First-principles data

crystal & space group & case & theory & remark & result \\
\hline
trigonal Al2BP2As & P3m1, No. 156 & (11-20) facet, 3.7 Å film & TPSS & - & ionization energy 5.6 eV \\
intermetallic NbRh & - & (101) film, about 11 Å thick, with Ta for the outermost Nb & HSE06 & - & work function 4.5 eV \\
cubic nickel zinc carbide Ni6Zn2C & Fm-3m, No. 225 & silver dopant on a zinc site, 1 in 8 & LDA & doubtful: it includes the strain energy of another functional's geometry & substitution energy 1.6 eV \\
Ti3NbFe2 & P4/mmm & (110) surface, 8.3 Å film & HSE06 & - & calculated band gap 0.0 eV \\
hexagonal CaCdPH & P63mc, No. 186 & neutral hydrogen vacancy defect, 32-atom cell, from the pure elements & r2SCAN+D3(BJ)-ATM & - & formation energy 0.8 eV \\
lapieite (CuNiSbS3) & - & - & PET-OMat-S (machine-learned potential) & - & volume 19 Å³ per atom \\
orthorhombic GaAl2PSb2 & Imm2, No. 44 & (100) facet, 6.3 Å film & N12-SX & - & calculated smallest direct gap 0.811 eV \\
hexagonal Nb4AlGeC2 & P-6m2, No. 187 & neutral niobium vacancy defect (site 2 of 2), 32-atom cell, from the pure elements & BEEF-vdW & doubtful: it includes the strain energy of another functional's geometry & formation energy 4.0 eV \\
Mn2CoIrNi5 & Cm & - & MACE-MPA-0 (machine-learned potential) & - & volume 12 Å³ per atom \\
tetragonal intermetallic MgTaPt2 & P4/mmm, No. 123 & - & rev-vdW-DF2 & doubtful: it includes the strain energy of another functional's geometry & formation energy -0.7 eV per atom \\
monoclinic palladium tin telluride Pd6SnTe2 & Cm, No. 8 & titanium dopant on a tin site, 1 in 4 & r2SCAN & - & substitution energy -0.7 eV \\
monoclinic rhodium silicide RhSi2 & C2/m, No. 12 & platinum dopant on a rhodium site, 1 in 12 & PBEsol & doubtful & density of states within about 0.4 eV of the Fermi level 0.245 states/eV per atom \\
monoclinic sodium chromium fluoride Na2CrF4 & P21/c, No. 14 & - & r2SCAN+rVV10 & - & magnetic moment 0.6 μB per atom \\
cubic intermetallic TiFe2Rh & F-43m, No. 216 & (110) facet, 6.2 Å film & r2SCAN & doubtful & magnetic moment 1.2 μB per atom \\
sphalerite-type cadmium selenide & - & platinum dopant on a cadmium site, 1 in 16 & SevenNet-l3i5 (machine-learned potential) & - & substitution energy 2.2 eV \\
La5RuSn2 & - & (010) film, about 12 Å thick (on the ordered crystal's own axes), with Lu for the outermost La & r2SCAN & - & density of states within about 0.2 eV of the Fermi level 0.885 states/eV per atom \\